Calculated properties

Crystal	Space group	System	Method	Formation energy E_f [eV]
rutile GeO2	P42/mnm, tetragonal	neutral missing O atom, 24-site supercell, μ_Ge at the Ge-rich limit	PBE	1.85
Zr8CN7	P-1, triclinic	neutral C interstitial, 32-atom supercell, referenced to the pure elements	PBE	4.39